We ran HSE06 on gamma-TeO2 in P212121 (+2% uniaxial strain along [001], other dimensions held) (remark: doubtful: a control may not isolate what it is meant to, or may not be quite as described) and found that its optical absorption threshold at 10 per micron is 4.710 eV.